Formula	Symmetry	Case	Functional	Remark	Result	experimental value
Cd3ZnSe4	P-43m	-	HSE06 with independent particles	-	HSE06 high-frequency dielectric constant in the independent-particle approximation 5.80; HSE06 absorption coefficient at 193 nm 129.30 per μm	-
Sc2AsTe	#194	-	DFT-r2SCAN	-	D_calc 5.32 g/cc; decomposition energy (negative if stable) -25 meV/atom; E_coh 4.85 eV/atom; electronic DOS g(E_F) 0.54 per eV per atom	-
InCaCsO3	#63	-	DFT-r2SCAN	-	net magnetic moment μ 0.0 μB per atom	-
NbMnLaCaO6	#7	(10-1) slab	r2SCAN+U	-	E_surf 1.2 J m-2	-
Ni7Si3	#12	-	phonons alone in r2SCAN, at 300 K	-	r2SCAN electron mean free path at room temperature, including any spin-orbit correction 6.4 nm; phonon-limited electrical resistivity at room temperature (r2SCAN, including any spin-orbit correction) 21.99 μΩ cm	-
beta-GaSe	#194	-	strained cells' levels (r2SCAN, without spin-orbit coupling)	-	hole deformation potential 3.4 eV	-
monoclinic Ga2O3	-	-	DFT-HSE06	-	HSE06 lattice thermal conductivity in the a direction at room temperature from the phonon BTE 12.57 W/m·K; BTE-calculated LTC along the b axis at room temperature using HSE06 20.71 W/m·K; c-axis lattice thermal conductivity at room temperature from the Boltzmann transport equation with HSE06 15.55 W/m·K; phonon mean free path at 50% cumulative lattice thermal conductivity at room temperature (BTE, HSE06) 67.5 nm; HSE06-BTE average κ_lat at room temperature with no isotope scattering 16.49 W/m·K; four-phonon scattering fraction for heat-carrying phonons at room temperature (BTE, HSE06) 5.7 %	thermal conductivity 21 W/(m K) (β), thermal conductivity 0.2 W/(cm K) (β)
PdSrTeO6	#149	-	a fit to the RPA's screening (on r2SCAN's bands)	-	inverse screening radius 1.35 Å⁻¹	-
VHo3O6	#148	(21-31) slab	DFT-r2SCAN	4f levels left out	ionization energy 3.3 eV	-
Ba3NaO2	#11	-	DFT-r2SCAN	relaxed again into space group Cmcm	lowest principal value of ρ_e-ph at room temperature from the r2SCAN functional 67.41 μΩ cm	-
Ni8Co3	#12	-	DFT-PBEsol	-	volume per atom 10 Å3/atom	-
InScTe3	#161	-	DFT-HSE06	-	theoretical band gap E_g 1.1 eV	-